Within r2SCAN, K3Cu8Te2S4 (C2/m) is found to have a ⟨V_Bader⟩(K) of 20.4 Å3, a ⟨V_Bader⟩(Cu) of 13.0 Å3, a ⟨V_Bader⟩(Te) of 35.1 Å3 and a ⟨V_Bader⟩(S) of 25.3 Å3.

Within r2SCAN, Fe2Pt8Zn (C2/m, No. 12) is found to have a ⟨V_Bader⟩(Fe) of 9.5 Å3, a ⟨V_Bader⟩(Pt) of 16.6 Å3 and a ⟨V_Bader⟩(Zn) of 10.1 Å3.

Within r2SCAN, Ca9Ga10Nb2Si6O42 (P1, No. 1) is found to have a ⟨V_Bader⟩(Ca) of 12.4 Å3, a ⟨V_Bader⟩(Ga) of 7.8 Å3, a ⟨V_Bader⟩(Nb) of 8.8 Å3, a ⟨V_Bader⟩(Si) of 2.9 Å3 and a ⟨V_Bader⟩(O) of 14.8 Å3.

Ir2CrAl (I4/mmm, No. 139) was studied in r2SCAN, where its ⟨V_Bader⟩(Ir) equals 20.4 Å3, its ⟨V_Bader⟩(Cr) equals 9.1 Å3 and its ⟨V_Bader⟩(Al) equals 4.6 Å3.

vanadium digermanide (VGe2) (I4/mcm, No. 140) was studied in r2SCAN, where its ⟨V_Bader⟩(V) equals 10.7 Å3 and its ⟨V_Bader⟩(Ge) equals 18.6 Å3.

Within r²SCAN+rVV10, KHo2CuSe4 (Cmcm, No. 63) is found to have a ⟨V_Bader⟩(K) of 19.8 Å3, a ⟨V_Bader⟩(Ho) of 15.9 Å3, a ⟨V_Bader⟩(Cu) of 14.3 Å3 and a ⟨V_Bader⟩(Se) of 33.0 Å3.

Within r²SCAN+U, TlSr2CoO5 (Cmc21, No. 36) is found to have a ⟨V_Bader⟩(Tl) of 15.9 Å3, a ⟨V_Bader⟩(Sr) of 15.9 Å3, a ⟨V_Bader⟩(Co) of 9.0 Å3 and a ⟨V_Bader⟩(O) of 13.9 Å3.

Within r2SCAN, CsTl2MgF5 (Immm) is found to have a ⟨V_Bader⟩(Cs) of 33.4 Å3, a ⟨V_Bader⟩(Tl) of 29.5 Å3, a ⟨V_Bader⟩(Mg) of 4.4 Å3 and a ⟨V_Bader⟩(F) of 14.6 Å3.

Within r2SCAN, TiTaNbRh (F-43m, No. 216) is found to have a ⟨V_Bader⟩(Ti) of 10.2 Å3, a ⟨V_Bader⟩(Ta) of 16.1 Å3, a ⟨V_Bader⟩(Nb) of 17.3 Å3 and a ⟨V_Bader⟩(Rh) of 20.8 Å3.

zinc tetracyanonickelate(II) (ZnNi(CN)4) (P42/mcm, No. 132) was studied in r2SCAN, where its ⟨V_Bader⟩(Zn) equals 11.7 Å3, its ⟨V_Bader⟩(Ni) equals 14.5 Å3, its ⟨V_Bader⟩(C) equals 12.5 Å3 and its ⟨V_Bader⟩(N) equals 22.6 Å3.

La6Pt5 (C2/m, No. 12) was studied in r2SCAN, where its ⟨V_Bader⟩(La) equals 25.9 Å3 and its ⟨V_Bader⟩(Pt) equals 33.8 Å3.

Within r2SCAN, Ti3Rh4Sn (Pmma, No. 51) is found to have a ⟨V_Bader⟩(Ti) of 9.7 Å3, a ⟨V_Bader⟩(Rh) of 19.1 Å3 and a ⟨V_Bader⟩(Sn) of 16.4 Å3.